Simulation summary

## initially bare amorphous InGaZnO4 slab with 3.4 O/nm² removed and 2 Br added in place of each, removal of one surface atom as ZnBr2(g), simulation cell with a 1.16 nm² cross-section parallel to the surface
rev-vdW-DF2//r2SCAN+rVV10 results
remark: not checked against measurements; a rebuilt layer, which a real surface needn't reach; an upper bound; one patch of a glass that a learned potential made
removal energy at the easiest site found, with any ligands taken from the surface: 2.15 eV